According to MACE-MPA-0 (machine-learned potential), substitutional antimony on the hafnium site in SnHfO₄ in No. 65 (1/4 substitution) has an energy of substitution of 6.52 eV.
At the DFT (PBE) level, Y₄O₄TeSe in No. 65 (remark: doubtful: the cell and its end members may not have kept one structure) shows an energy of mixing ΔE_mix (reference states: Y₂O₂Te and Y₂O₂Se, both in space group I4/mmm) of 5.334 meV/atom.
According to SevenNet-0 (machine-learned potential), a neutral oxygen vacancy (site 4 of 4) in PbSi₃O₈ in No. 5 (24-atom cell, μ_i = μ_i(pure element)) has a ΔE_f of 2.27 eV.
According to AM05, a neutral aluminum vacancy (next to 2 Cu and 5 Pt) in Al₄CuPt₃ in No. 146 (32-site supercell) (remark: doubtful) has a DOS near E_F (about ±0.4 eV) of 0.172 states/eV per atom.
At the DFT-LDA level, substitutional lead on the indium site (next to 3 P and 1 Sb) in Al₄In₄P₄Sb₃As in No. 160 (1/8 substitution) (remark: doubtful: it includes the strain energy of another functional's geometry) shows an energy of substitution of 1.32 eV.
According to DFT (PBE), a (112̄0) slab of Cs₃HBr₂ in No. 187 (slab thickness = 7.3 Å) has a surface energy of 0.14 J/m2.
According to DFT (PBE), a neutral indium vacancy in AlInB₂P₄ in No. 160 (32-atom cell, μ_i = μ_i(pure element)) has a ΔE_f of -0.40 eV.
At the vdW-DF-cx level, a two-dimensional crystal of Ni₂MnCl₆ in No. 12 (2 ML) shows an IP of 6.20 eV.